monoclinic Hf₄Ga₂S (hafnium gallium sulfide) in C2/m
functional: PET-OMat-S (machine-learned potential)
bulk elastic modulus: 127 GPa